With B2GP-PLYP-D3(BJ)//ωB97X-D3(BJ), we obtain for gaseous Ta(NtBu)(NH2)3 (name: triamido(tert-butylimido)tantalum) (remark: not checked against measurements) a VIE of 8.62 eV and an adiabatic ionization energy of 7.83 eV. With PBE0-D3(BJ)//ωB97X-D3(BJ), we obtain for gaseous Ir(C2H4)2 (name: bis(ethylene)iridium) (remark: not checked against measurements) a VIE of 7.41 eV, an adiabatic electron affinity (AEA) of 0.79 eV and a VDE of the anion of 1.20 eV. With r2SCAN-D4//ωB97X-D3(BJ), we obtain for gaseous AlH(NH2) (name: amidohydridoaluminium) (remark: not checked against measurements) a VIE of 7.88 eV, an adiabatic ionization energy of 7.02 eV, a vertical first electron affinity of 0.48 eV, an adiabatic electron affinity (AEA) of 0.80 eV and a VDE of the anion of 1.05 eV. Calculations on gaseous Si(nPr)(OMe) (name: methoxo(propyl)silicon) with ωB97M-V//ωB97X-D3(BJ) (remark: not checked against measurements) yield a VIE of 8.11 eV, an adiabatic ionization energy of 7.65 eV, an adiabatic electron affinity (AEA) of 0.06 eV and a VDE of the anion of 0.25 eV. Calculations on gaseous In(O)Me (name: methyloxoindium) with ωB97M-V//ωB97X-D3(BJ) (remark: not checked against measurements) yield a VIE of 8.66 eV, an adiabatic ionization energy of 8.40 eV, an adiabatic electron affinity (AEA) of 0.80 eV and a VDE of the anion of 1.77 eV. With B2GP-PLYP-D3(BJ)//ωB97X-D3(BJ), we obtain for gaseous IrCl3 (name: iridium trichloride) (remark: not checked against measurements) a VIE of 9.62 eV and a vertical first electron affinity of 3.15 eV. With CCSD(T)//ωB97X-D3(BJ), we obtain for gaseous GaF2(OH) (name: difluoro(hydroxo)gallium) (remark: not checked against measurements) a VIE of 12.98 eV, an adiabatic ionization energy of 12.00 eV, a vertical first electron affinity of 0.37 eV, an adiabatic electron affinity (AEA) of 1.31 eV and a VDE of the anion of 2.72 eV. With CCSD(T)//ωB97X-D3(BJ), we obtain for gaseous Rh(SiH3) (name: (silyl)rhodium) (remark: not checked against measurements; spin-contaminated) a VIE of 8.36 eV. With r2SCAN-D4//ωB97X-D3(BJ), we obtain for gaseous SeMeBr (name: bromo(methyl)selenium) (remark: not checked against measurements) a VIE of 8.53 eV, an adiabatic ionization energy of 8.47 eV, a vertical first electron affinity of 0.47 eV, an adiabatic electron affinity (AEA) of 1.71 eV and a VDE of the anion of 2.73 eV. With ωB97M-V//ωB97X-D3(BJ), we obtain for gaseous OsF (name: osmium monofluoride) (remark: not checked against measurements; includes a large, rough spin-orbit shift) a VIE of 8.93 eV, an adiabatic ionization energy of 8.92 eV, a vertical first electron affinity of 1.34 eV and an adiabatic electron affinity (AEA) of 1.60 eV. Calculations on gaseous Si(iPr)F2 (name: difluoro(isopropyl)silicon) with CCSD(T)//ωB97X-D3(BJ) (remark: not checked against measurements) yield a VIE of 8.56 eV, an adiabatic ionization energy of 7.40 eV, a vertical first electron affinity of 1.05 eV and a VDE of the anion of 2.27 eV. Calculations on gaseous CFClI (name: chlorofluoroiodomethyl radical) with ωB97M-V//ωB97X-D3(BJ) (remark: not checked against measurements) yield a VIE of 8.57 eV, a vertical first electron affinity of 0.92 eV, an adiabatic electron affinity (AEA) of 2.31 eV and a VDE of the anion of 3.33 eV. Calculations on gaseous MnO(OH)2 (name: dihydroxooxomanganese) with B2GP-PLYP-D3(BJ)//ωB97X-D3(BJ) (remark: not checked against measurements; spin-contaminated) yield a VIE of 10.33 eV, an adiabatic electron affinity (AEA) of 2.59 eV and a VDE of the anion of 3.15 eV. Calculations on gaseous PtBr3 (name: platinum tribromide) with B2GP-PLYP-D3(BJ)//ωB97X-D3(BJ) (remark: not checked against measurements) yield a VIE of 9.80 eV, an adiabatic ionization energy of 9.50 eV, a vertical first electron affinity of 3.84 eV, an adiabatic electron affinity (AEA) of 3.98 eV and a VDE of the anion of 4.08 eV. With B2GP-PLYP-D3(BJ)//ωB97X-D3(BJ), we obtain for gaseous BHF2 (name: difluoroborane) a VIE of 14.29 eV. Calculations on gaseous CHF2OCH3 (name: difluoromethyl methyl ether) with ωB97M-V//ωB97X-D3(BJ) yield a VIE of 11.72 eV and an adiabatic ionization energy of 10.95 eV. Calculations on gaseous GaH(OH2) (name: aquahydridogallium) with B2GP-PLYP-D3(BJ)//ωB97X-D3(BJ) (remark: not checked against measurements) yield a VIE of 7.61 eV, an adiabatic ionization energy of 7.27 eV, an adiabatic electron affinity (AEA) with the anion as a loose complex of fragments of 0.23 eV and an anion VDE (anion is a weakly bound complex of fragments) of 0.48 eV. Calculations on gaseous AlH2(PH3) (name: dihydrido(phosphine)aluminium) with B2GP-PLYP-D3(BJ)//ωB97X-D3(BJ) (remark: not checked against measurements) yield a VIE of 6.59 eV, an adiabatic ionization energy of 5.81 eV, a vertical first electron affinity of 0.34 eV, an adiabatic electron affinity (AEA) of 0.69 eV and a VDE of the anion of 1.04 eV. Calculations on gaseous MoI2 (name: molybdenum diiodide) with CCSD(T)//ωB97X-D3(BJ) (remark: not checked against measurements) yield a VIE of 8.05 eV, an adiabatic ionization energy of 8.06 eV and an adiabatic electron affinity (AEA) of 2.92 eV. Calculations on gaseous AsH2(CF3) (name: (trifluoromethyl)arsine) with ωB97M-V//ωB97X-D3(BJ) yield a VIE of 10.85 eV and an adiabatic ionization energy of 10.06 eV. Calculations on gaseous As(SH)3 (name: tris(sulfanyl)arsine) with ωB97M-V//ωB97X-D3(BJ) (remark: not checked against measurements) yield a VIE of 9.00 eV, an adiabatic ionization energy of 8.76 eV, an adiabatic electron affinity (AEA) of 0.90 eV and a VDE of the anion of 2.78 eV. Calculations on gaseous tBuNH2 (name: tert-butylamine) with CCSD(T)//ωB97X-D3(BJ) yield a VIE of 9.37 eV and an adiabatic ionization energy of 8.63 eV. Calculations on gaseous InF(OH)2 (name: fluorodihydroxoindium) with PBE0-D3(BJ)//ωB97X-D3(BJ) (remark: not checked against measurements) yield a VIE of 11.32 eV, an adiabatic ionization energy of 10.58 eV, a vertical first electron affinity of 0.76 eV, an adiabatic electron affinity (AEA) of 1.65 eV and a VDE of the anion of 2.80 eV. With CCSD(T)//ωB97X-D3(BJ), we obtain for gaseous MgH(OiPr) (name: hydrido(isopropoxo)magnesium) (remark: not checked against measurements) a VIE of 9.51 eV, an adiabatic ionization energy of 9.01 eV, an adiabatic electron affinity (AEA) of 0.24 eV and a VDE of the anion of 0.83 eV. Calculations on gaseous TiHF3 (name: trifluorohydridotitanium) with ωB97M-V//ωB97X-D3(BJ) (remark: not checked against measurements) yield a VIE of 12.60 eV, an IP_ad (cation rearranges during geometry optimization) of 9.36 eV, a vertical first electron affinity of 0.91 eV, an adiabatic electron affinity (AEA) of 1.69 eV and a VDE of the anion of 2.38 eV. With PBE0-D3(BJ)//ωB97X-D3(BJ), we obtain for gaseous AlCpCl2 (name: dichloro(cyclopentadienyl)aluminium) (remark: not checked against measurements) a VIE of 9.23 eV, an adiabatic ionization energy of 8.83 eV, an adiabatic electron affinity (rearranged anion) of 0.78 eV and a VDE of the rearranged anion of 2.61 eV. Calculations on gaseous (CF3CO)2O (name: trifluoroacetic anhydride) with ωB97M-V//ωB97X-D3(BJ) yield a VIE of 11.95 eV, an adiabatic ionization energy of 11.17 eV and an adiabatic electron affinity (AEA) of 1.22 eV. Calculations on gaseous LuO (name: lutetium monoxide) with ωB97M-V//ωB97X-D3(BJ) (remark: not checked against measurements) yield a VIE of 6.77 eV, an adiabatic ionization energy of 6.74 eV, a vertical first electron affinity of 1.63 eV, an adiabatic electron affinity (AEA) of 1.68 eV and a VDE of the anion of 1.71 eV. Calculations on gaseous Sn(OMe)2 (name: dimethoxotin) with CCSD(T)//ωB97X-D3(BJ) (remark: not checked against measurements) yield a VIE of 9.50 eV, an IP_ad (cation rearranges during geometry optimization) of 8.45 eV, a vertical first electron affinity of 0.36 eV, an adiabatic electron affinity (AEA) of 0.67 eV and a VDE of the anion of 1.05 eV. With ωB97M-V//ωB97X-D3(BJ), we obtain for gaseous Ru(C6H6) (name: (benzene)ruthenium) (remark: not checked against measurements) a VIE of 6.17 eV, an adiabatic ionization energy of 6.14 eV, a vertical first electron affinity of 0.21 eV and a VDE of the anion of 0.21 eV. Calculations on gaseous NiHCl (name: chlorohydridonickel) with ωB97M-V//ωB97X-D3(BJ) (remark: not checked against measurements) yield a VIE of 11.07 eV, an IP_ad (cation rearranges during geometry optimization) of 8.14 eV, a vertical first electron affinity of 2.29 eV, an adiabatic electron affinity (AEA) of 2.52 eV and a VDE of the anion of 2.62 eV. With ωB97M-V//ωB97X-D3(BJ), we obtain for gaseous ZnEt2(AsH3) (name: (arsine)diethylzinc) (remark: not checked against measurements) a VIE of 8.37 eV and an adiabatic ionization energy of 7.61 eV.